Calculated properties

r2SCAN+rVV10 run on triclinic Mn₂MgP₂O₈F₂ (space group P1̄) finished: largest atomic spin magnetic moment = 3.472 Bohr magnetons
HSE06 hybrid DFT run on tetragonal AlGa₄Cu₃La₂ (space group P4̄m2), Y substitutional on La, 1/8 substitution finished: electronic DOS in a window of about ±0.4 eV centered on the Fermi energy = 0.365 states/eV per atom
r2SCAN meta-GGA run on tetragonal PtLa₄ (space group I4/m), neutral interstitial O atom, relative to the pure elements, supercell of 25 atoms finished: E_f = -5.6 eV
r2SCAN meta-GGA run on tetragonal Ni₄NbP₂ (space group P4₂/mnm), (0 0 1) surface plane, 7.0 Å thin film finished: average nearest-neighbor distance ⟨d_NN⟩ = 2.253 Å, slab thickness between the outermost nuclei = 5.420 Å, shortest nearest-neighbor distance = 2.173 Å
r2SCAN meta-GGA run on Ti11Sb5 (space group C2), Bi substituting for Sb (site 1 of 2), 1 in 10 finished: cell parameter a = 11.81 Å, length of lattice vector b = 10.52 Å, c-axis lattice parameter = 5.363 Å, average distance from the impurity site to the 10 nearest atoms = 2.868 Å, change in average atomic volume = 0.731 %
r2SCAN meta-GGA run on triclinic Ag₂Au₅ (space group P1̄), neutral Ag vacancy, periodic cell with 28 atoms finished: electronic DOS in a window of about ±0.4 eV centered on the Fermi energy = 0.261 states/eV per atom
r2SCAN meta-GGA run on rhombohedral YLaAsSb (space group R3m), (112̄0) surface plane, 10.8 Å thin film finished: electronic DOS in a window of about ±0.2 eV centered on the Fermi energy = 0.253 states/eV per atom
r2SCAN meta-GGA run on tetragonal In₇P₂As₂Sb₃ (space group I4̄m2) finished: cell parameter a = 4.419 Å, c-axis lattice parameter = 43.62 Å
GGA-PBEsol run on hexagonal OsScGe (space group P6̄2m), neutral Os vacancy, relative to the pure elements, supercell of 27 atoms finished: E_f = 1.0 eV
r2SCAN meta-GGA run on tetragonal In₂IrO₆ (space group P4₂/mnm), (0 0 1) surface plane, 4.9 Å thin film finished: magnetic moment = 0.3 μB/atom
HSE06 hybrid DFT run on hexagonal GaTi₄C₂S (space group P6̄m2), Zn substitutional on Ga, 1/4 substitution finished: electronic DOS in a window of about ±0.4 eV centered on the Fermi energy = 0.252 states/eV per atom
r2SCAN meta-GGA run on monoclinic BiBa₄TeO (space group P2₁/m) finished: electronic DOS in a window of about ±0.4 eV centered on the Fermi energy = 0.673 states/eV per atom
optB88-vdW run on tetragonal PtRh₂MgB (space group P4/mmm), neutral B vacancy, relative to the pure elements, supercell of 30 atoms (remark: doubtful: it includes the strain energy of another functional's geometry) finished: E_f = 0.5 eV
optB88-vdW run on monoclinic Sr₄SbBr₅ (space group C2/m) finished: hole conductivity effective mass (directional harmonic mean) = 0.545 m₀
GGA-PBEsol run on FrVTe2 (space group C2/c), (100) surface, 11.3 Å film finished: E_vac − E_F = 3.4 eV
r2SCAN meta-GGA run on La9In3N2 (space group P-3m1), C substituting for N, 1 in 4 finished: cell parameter a = 7.293 Å, c-axis lattice parameter = 8.950 Å, average distance from the impurity site to the 6 nearest atoms = 2.570 Å, change in average atomic volume = 0.741 %
HSE06 hybrid DFT run on rhombohedral Al₄InP₄As (space group R3m), (112̄0) surface plane, 7.9 Å thin film finished: surface formation energy = 0.8 J/m2
HISS+SOC run on rhombohedral Mg₂STe (space group R3m), (112̄0) surface plane, 8.5 Å thin film (remark: doubtful: it includes the strain energy of another functional's geometry) finished: surface formation energy = 0.4 J/m2
HSE06 hybrid DFT run on tetragonal Sn₆Ru₄Y (space group I4̄2m), (0 0 1) surface plane, 9.8 Å thin film finished: electronic DOS in a window of about ±0.2 eV centered on the Fermi energy = 0.429 states/eV per atom
r2SCAN meta-GGA run on hexagonal PdYMg (space group P6̄2m), (101̄0) surface plane, 19.2 Å thin film finished: average nearest-neighbor distance ⟨d_NN⟩ = 2.826 Å, slab thickness between the outermost nuclei = 17.81 Å, shortest nearest-neighbor distance = 2.704 Å
r2SCAN meta-GGA run on monoclinic Cu₇Ni (space group P2/m) finished: electronic DOS in a window of about ±0.4 eV centered on the Fermi energy = 0.421 states/eV per atom
HSE06 hybrid DFT run on SrGaP (space group Pnma), (110) surface, 7.7 Å film finished: CBM depth below vacuum = 2.9 eV
r2SCAN+rVV10 run on tetragonal Ca₅Se₄Te (space group I4/m), neutral Ca vacancy (next to 4 Se and 2 Te), relative to the pure elements, supercell of 30 atoms finished: E_f = 6.7 eV
r2SCAN meta-GGA run on trigonal Au₂TlKTe₂ (space group P3̄m1), (112̄0) surface plane, 11.6 Å thin film finished: calculated band-gap energy = 1.0 eV